Task: estimate the DFT-PBEsol result for H substituting for O in NiAl2O4 [I41/amd] (1 in 16).
Answer: substitution energy E<sub>sub</sub> 3.89 eV

Q: What does DFT-r2SCAN give for the (100) surface of tetragonal zircon BiVO4 [I41/amd] (7.3 Å film)?
A: The conduction band minimum below the vacuum level is 4.24 eV.

Task: estimate the DFT-r2SCAN result for CaFe<sub>2</sub>Ni<sub>3</sub> [P6/mmm, hexagonal].
Answer: lattice parameter a 5.076 Å and unit cell dimension c 3.815 Å

Task: estimate the DFT-r2SCAN result for the (001) surface plane of ZnVO<sub>3</sub> [Pnma, orthorhombic] (thickness t = 10.1 Å).
Answer: electronic DOS in a window of about ±0.2 eV centered on the Fermi energy 0.246 states/eV per atom, spin polarization P close to the Fermi level 100 % and maximum local spin moment 1.142 μ_B

Task: estimate the DFT-PBEsol result for the (0001) facet of Cs₂CeCl₆ (cesium hexachlorocerate(IV)) [P3̄m1, trigonal] (6.0 Å film).
Answer: valence band maximum below the vacuum level 7.03 eV

Q: What does r2SCAN+D3(BJ) give for Pt3Pd3S11Cl [Cm] (close pair)?
A: The computed widest gap in the density of states around E<sub>F</sub> is 0.547 eV and the computed E<sub>LUMO</sub> − E<sub>HOMO</sub> is 0.069 eV.

Q: What does DFT-r2SCAN give for a neutral interstitial Li atom (Li<sub>i</sub>) in Ga<sub>2</sub>AlB<sub>5</sub>N<sub>8</sub> [Pm, monoclinic] (calculated in a cell of 32 atoms)?
A: The computed widest gap in the density of states around E<sub>F</sub> is 2.382 eV and the computed E<sub>LUMO</sub> − E<sub>HOMO</sub> is 0.912 eV.

Task: estimate the DFT-r2SCAN result for the (11-20) surface of TiNiAl2 [P3m1] (9.8 Å film).
Answer: electronic DOS in a window of about ±0.2 eV centered on the Fermi energy 0.726 states/eV per atom

Q: What does TM give for neutral antisite Te on the Se sublattice (Te<sub>Se</sub>) (site 3 of 3) in Hf<sub>2</sub>Se<sub>3</sub>Te [P2/m, monoclinic] (24-atom supercell, referenced to the pure elements) (remark: doubtful: it includes the strain energy of another functional's geometry)?
A: The E<sub>form</sub> is 0.79 eV.

Q: What does DFT-PBEsol give for a neutral interstitial H atom (H<sub>i</sub>) in LiLuTe<sub>2</sub> [P-3m1, trigonal] (36-atom supercell, referenced to the pure elements)?
A: The E<sub>form</sub> is 1.02 eV.

Q: What does DFT-r2SCAN give for PdAuSn8 [P2/c]?
A: The lattice parameter a is 6.700 Å, the unit-cell parameter b is 13.02 Å, the unit cell dimension c is 6.517 Å, the density is 8.377 g/cm3, the mean nearest-neighbour (NN) spacing is 2.828 Å and the interaxial angle β in the conventional cell is 119.1 °.

Q: What does DFT-r2SCAN give for Mg<sub>2</sub>CdZn<sub>5</sub>O<sub>8</sub> [Pm, monoclinic]?
A: The Mg–neighbour distance averaged over the 4 closest atoms is 1.975 Å and the Cd–neighbour distance averaged over the 4 closest atoms is 2.164 Å.

Q: What does PET-MAD-S 1.6 (machine-learned potential) give for Pb<sub>2</sub>Hg<sub>2</sub>SeS<sub>3</sub> [P3m1, trigonal]?
A: The Debye temperature derived from elastic moduli is 143.2 K.

Q: What does SOGGA give for the (10-10) surface of TaAs [P63/mmc] (11.6 Å film) (remark: doubtful: it includes the strain energy of another functional's geometry)?
A: The surface energy is 1.88 J/m^2.

Task: estimate the DFT-r2SCAN result for RbKOsO2F4 [Cm] (remark: doubtful: two programs disagree under PBEsol).
Answer: average volume per atom 15.6 Å³/atom

Task: estimate the PBEsol+U result for a neutral interstitial H atom (H<sub>i</sub>) in BaMnPtO<sub>6</sub> [P312, trigonal] (calculated in a cell of 27 atoms).
Answer: M<sub>tot</sub> per cell 4.001 μ_B and maximum local spin moment 2.943 μ_B